DFT results

formula & space group & case & experiment & method & remark & mean electron effective mass [m_e] \\
\hline
PbGe3Se4 & Pm & +3% biaxial strain in the (001) plane, other dimensions held & - & DFT-LDA & - & 0.27 \\
HgCd3S3Se & P3m1 & - & - & LDA (VWN) & doubtful: the gap is so narrow that the bands may be inverted & 0.04 \\
monoclinic ordered Hf$_{0.5}$Zr$_{0.5}$GeO$_{4}$ & Pm, No. 6 & - & - & SCAN & - & 0.78 \\
PbZn3Te4 & P3m1 & - & - & DFT (PBEsol) & - & 0.52 \\
tetragonal LaSi$_{2}$TaO$_{8}$ & I-4m2, No. 119 & - & - & DFT (PBE) & doubtful & 2.31 \\
tetragonal Pb$_{3}$SnTi$_{2}$O$_{9}$ (lead tin titanium oxide) & P4/mmm, No. 123 & - & - & r2SCAN meta-GGA & - & 0.75 \\
In2Ga3AlN6 & P3m1 & +0.8% biaxial strain in the (11-20) plane & - & DFT (PBE) & - & 0.09 \\
hexagonal Al$_{2}$NP & P-6m2, No. 187 & - & - & DFT (PBEsol) & - & 0.15 \\
rhombohedral ordered In$_{0.4}$Ga$_{0.6}$P & R3m, No. 160 & -2.25% biaxial strain in the (0001) plane & - & DFT (PBE) & - & 0.09 \\
tetragonal KLaTi$_{2}$O$_{6}$ (potassium lanthanum titanium oxide) & P4/mmm, No. 123 & +2.4% shear strain between [100] and [001] & - & DFT (PBEsol) & - & 0.60 \\
tetragonal ordered Ba$_{0.5}$Ca$_{0.5}$F$_{2}$ & P4/mmm, No. 123 & +3% biaxial strain in the (001) plane, other dimensions held & - & DFT-LDA & - & 0.57 \\
orthorhombic InGaAlAs$_{3}$ (indium gallium aluminum arsenide) & Pmm2, No. 25 & +1.5% uniaxial strain along [001] & - & DFT (PBEsol) & - & 0.03 \\
BaSc2TiO6 & R32 & - & - & r2SCAN meta-GGA & - & 1.13 \\
rhombohedral GaBP$_{2}$ & R3m, No. 160 & - & - & PBE+D3(BJ) & - & 0.33 \\
orthorhombic ordered Ga$_{0.4}$Al$_{0.6}$Sb$_{0.8}$As$_{0.2}$ & Imm2, No. 44 & - & - & DFT (PBEsol) & - & 0.06 \\
monoclinic LaYO$_{3}$ (lanthanum yttrium oxide) & Cm, No. 8 & -1% biaxial strain in the (001) plane & - & DFT-LDA & doubtful: the differences between the cells may be largely numerical noise or rounding & 1.08 \\
monoclinic NaCrO$_{2}$ (sodium chromium oxide) & C2/m, No. 12 & - & - & DFT (PBEsol) & - & 1.59 \\
chalcopyrite MgSiP2 & I-42d & -1.5% biaxial strain in the (001) plane & - & DFT (PBE) & - & 0.35 \\
h-WO$_{3}$ & P6/mmm, No. 191 & +1% uniaxial strain along [1-100] & unstrained WO3 (P21/c): electron mass 0.9 m_e (298 K, approximate value) & DFT (PBEsol) & - & 0.25 \\
rhombohedral ordered MgZr$_{0.5}$Ti$_{0.5}$S$_{3}$ & R3, No. 146 & - & - & DFT (PBE) & - & 1.39 \\
tetragonal Pb$_{2}$InTaO$_{6}$ (lead indium tantalum oxide) & I4/m, No. 87 & - & - & r2SCAN meta-GGA & - & 0.32 \\
orthorhombic GaSc$_{5}$N$_{6}$ (gallium scandium nitride) & Amm2, No. 38 & - & - & DFT (PBEsol) & - & 0.47 \\
InSe (indium selenide) & - & two-dimensional structure, +0.75% biaxial strain in its plane & - & MS2 & - & 0.20 \\
monoclinic ScInYN$_{3}$ (scandium indium yttrium nitride) & C2/m, No. 12 & - & - & DFT-LDA & - & 0.29 \\